Calculations on solid Ba(C11H14F6NO3)2 (C11H14F6NO3 has SMILES CCOCCOCCN=C(C=C([O-])C(F)(F)F)C(F)(F)F) (molecular lattice, space group P21, primitive-cell Z = 4) with rev-vdW-DF2 yield a mean Ba-O bond length of 2.772 Å, a mean Ba-N bond length of 2.955 Å, a shortest intermolecular C-H contact of 2.54 Å, a shortest intermolecular F-H contact of 2.25 Å, a shortest intermolecular F-F contact of 2.63 Å and a shortest intermolecular Ba-C contact of 4.06 Å.